Simulation summary

C₈H₂Cl₅N in P2₁/m, monoclinic | r²SCAN+rVV10 | nearest neighbours (C–H): 1.08 Å | nearest neighbours (C–N): 1.28 Å | nearest neighbours (C–C): 1.38 Å | nearest neighbours (C–Cl): 1.70 Å
Nb₂Ni₃Zn in Fmmm, orthorhombic | r²SCAN | nearest neighbours (Ni–Zn): 2.41 Å | nearest neighbours (Nb–Nb): 2.57 Å